First-principles data

bare Ru(0001) surface, surface Ru atom (bonded to 9 Ru, and to O of the adsorbate; 0.1 Å above the adsorbate-free surface's top heavy atom; one of 5 alike) beside reacted O3 (split into 3 × O (on Ru)), coverage 0.99 per nm²
functional: r2SCAN+rVV10
remark: other products may be lower
length of the shortest ruthenium–ruthenium bond: 2.57 Å
max. Ru-Ru bond distance: 2.85 Å
bond length between surface Ru and adsorbate O: 1.98 Å